formula  system  theory  remark  result
bare W(110)  HfCl4 adsorbed on a full inhibitor layer of benzenethiol (bound by PhSH → C6H5* + S* + ½ H2; 2.0 per nm²), less one molecule per cell,, 1.48 nm² cell  optB88-vdW//r2SCAN+rVV10  not checked against measurements  molecular adsorption energy (negative if bound) -2.38 eV
clean (110) facet of Mo  reaction HfCl4 → HfCl3* + Cl* at a full inhibitor layer of aniline (bound by aniline → C6H6N* + ½ H2; 2.6 per nm²), less one molecule per cell,, 10 Pa gas pressure, 1.54 nm² cell  transition-state theory on rev-vdW-DF2//r2SCAN+rVV10  not checked against measurements; the product can fall back, so it assumes a further step that takes 1 s; with estimated vibrations  log10 of the net rate per site in s⁻¹, ignoring competing reactions (150 °C) 0.5; log10 of the net rate per site in s⁻¹, ignoring competing reactions (250 °C) 0.4; log10 of the net rate per site in s⁻¹, ignoring competing reactions (350 °C) 0.4
bare TiN(100)  HfCl4 adsorbed on a full inhibitor layer of pyridine (bound by pyridine → C5H4N* + ½ H2; 4.5 per nm²), less one molecule per cell,, 1.78 nm² cell  transition-state theory on optB88-vdW//r2SCAN+rVV10  not checked against measurements; with estimated vibrations  Arrhenius activation energy of molecular desorption (250 °C) 0.92 eV; log10 of the rate constant of molecular desorption in s⁻¹ (150 °C) 7.0; log10 of the rate constant of molecular desorption in s⁻¹ (250 °C) 9.1; log10 of the rate constant of molecular desorption in s⁻¹ (350 °C) 10.6
gaseous ZrCp(NMe2)3  name: (cyclopentadienyl)tris(dimethylamido)zirconium  PBE0-D3(BJ)//ωB97X-D3(BJ)  not checked against measurements  vertical ionization energy 6.77 eV; adiabatic ionization energy 6.48 eV
InGaZnO4 (amorphous)  O atom (bonded to 1 In and 3 Zn; 3.80 Å from the defect) at interstitial H (charge -1; as a hydroxyl; nearest metals Zn at 2.4 Å, Ga at 2.4 Å, Zn at 2.7 Å, In at 3.1 Å and In at 3.3 Å)  DFT-r2SCAN  such values missed their lab check; a learned potential made the glass; metals trap two of the electrons, and in HSE06 such forms are almost never as stable as charge +1; includes a lasting rearrangement of the glass  quadrupole coupling C_Q of ¹⁷O 2.90 MHz; field-gradient asymmetry η 0.53
hydrogenation of the surface acac ligand to Hacac* by N2H4*, leaving NH2NH*, on Ru(10-11)  Hacac: acetylacetone (enol), acac: acetylacetonate  optB88-vdW//rev-vdW-DF2  the same calculation in rev-vdW-DF2 missed its lab check; the barrier may be too low, as DFT didn't follow the whole path  activation barrier from the separately adsorbed reactants 0.75 eV
zinc and vanadium co-doped AlN, hexagonal BN-like polymorph with planarity enforced, 25% and 12.5% of cation sites respectively  zero external stress, random alloy modelled by one Al30Zn12V6N48 SQS  DFT (LDA)  not checked against measurements  energy relative to the wurtzite phase 149.4 meV per formula unit
SiH3N(CH3)2 adsorbed on Mo/Si-terminated tetragonal MoSi2(110)  -  rev-vdW-DF2  this method missed its lab check; some starts fell apart, so it may be short-lived  adsorption energy (negative if bound) -1.80 eV; formation energy (against CH4(g), NH3(g), SiH4(g) and H2(g)) -0.18 eV